DFT results

non-crystalline InGaZnO4 formed by cooling at 270 kelvin per picosecond, Ga atom (bonded to 5 O; 3.07 Å from the defect) at interstitial H (charge +1; as a hydroxyl; nearest metals Ga at 2.4 Å, In at 2.6 Å, In at 2.8 Å, Zn at 2.9 Å and Ga at 3.1 Å) by r²SCAN (remark: not checked against measurements; a learned potential made the glass; without the cell's charged background, about 0.2 eV higher per unit of positive charge; with the core hole its sign may differ) → initial-state Ga 1s binding-energy shift (relative to its element's mean in the defect-free film) -0.37 eV, initial-state Ga 1s binding-energy shift (relative to the same atom without the defect) 0.10 eV